Calculated properties

Formula, Space group, Case, Functional, Result, experiment
cubic NZr, #225, in the TiN lattice, SevenNet-l3i5 (machine-learned potential), Hill shear modulus 221.3 GPa; Hill Young's modulus EH 601.9 GPa; C11 1495 GPa; C12 326.4 GPa; C44 99.67 GPa; Poisson's ratio (Hill) 0.360, "unstrained NZr (NaCl type, Fm-3m): shear modulus = 159 GPa; unstrained NZr (fcc, Fm-3m): Young's modulus = 510 GPa"
Mg2CdZnSe4, R-3m, -, DFT-PBE, calculated minimum direct band gap 0.747 eV, -
trigonal AlInN₂, #156, uniaxial strain ∥ [0001]: +1%, DFT-PBEsol, strain energy 1.093 meV per atom; uniaxial stress σ (positive in tension) 2.855 GPa, -
WGe2SiO8, Cmm2, -, DFT-PBEsol, mean atomic volume 9.7 Å³/atom, -
tetragonal AgBiO₂, #99, -, DFT (r2SCAN), ΔHf -0.65 eV atom⁻¹, -
orthorhombic Ge₂HfO₈Sn, #65, -, DFT-PBEsol, ΔHf -2.18 eV atom⁻¹, -
BaMg4Si3, P4/mmm, -, DFT-PBE, DOS near EF (about ±0.2 eV) 0.162 states/eV per atom; Hill shear modulus 41.80 GPa; Hill Young's modulus EH 98.72 GPa; C11 105.2 GPa; C12 23.57 GPa; C13 26.68 GPa, -
orthorhombic C₄GeSi₃, #25, "(001) biaxial strain, ε = -2%", DFT (LDA), mean atomic volume 10.4 Å³/atom, -